Simulation summary

[DFT-r2SCAN] Pt2RuV2 (C2/m, #12), 99Ru Mössbauer effect: Ru isomer shift relative to Ru metal = -0.11 mm/s, eQV_zz(Ru) = -0.51 mm/s, Vzz(Ru) = -6.61 ×10²¹ V/m², η of the EFG at Ru = 0.84